## a free-standing (111) film of 5 cation layers cut from polar orthorhombic (Pca21) ZrO2, polar axis c, with 4 × (O added as a peroxide) on each face per 46 Å² cell
LDA on r2SCAN+rVV10 geometries results
remark: not checked against measurements; includes the effect of the field from its faces' net charge
slab energy in excess of the bulk crystal and free O$_{2}$ at 0 K, divided by the total area of both surfaces: 1.563 J/m^2
relative energy ΔE taking the bulk m-phase (P21/c) and isolated O$_{2}$ at 0 K as zero: 486.5 meV per cation
energy to add oxygen from O$_{2}$ to the adsorbate-free film as peroxide, per added atom (negative if downhill): 0.021 eV

## Pca2_1 Hf$_{0.5}$Zr$_{0.5}$O$_{2}$ (101) slab in vacuum (8 cation layers), polarized along c, alternating planes of hafnium and zirconium, 1 oxygen per 37 Å² of each face exchanged for 2 fluorine apiece
r2SCAN on r2SCAN+rVV10 geometries results
remark: not checked against measurements; includes the effect of the field from its faces' net charge; it may have no barrier to the lower form; only metastable
surface excess energy per unit area, averaged over the top and bottom surfaces and referenced to the crystal and free HF and H$_{2}$O at 0 K: 0.518 J/m^2
excess energy over the bulk monoclinic (P21/c) polymorph and free HF and H$_{2}$O molecules at 0 K: 203.3 meV per cation
E$_{sub}$ per substitution of 2 F for one O on the pristine slab, using HF and producing H$_{2}$O (negative when energetically favoured): -3.292 eV

## a free-standing (101) film of 8 cation layers cut from polar orthorhombic (Pca21) HfO2, polar axis c, with 3 H2O taken up on each face per 36 Å² cell
r2SCAN on r2SCAN+rVV10 geometries results
remark: not checked against measurements; includes the effect of the field from its faces' net charge; it may have no barrier to the lower form; only metastable
slab energy in excess of the bulk crystal and free H$_{2}$O at 0 K, divided by the total area of both surfaces: 0.153 J/m^2
relative energy ΔE taking the bulk m-phase (P21/c) and isolated H$_{2}$O at 0 K as zero: 105.2 meV per cation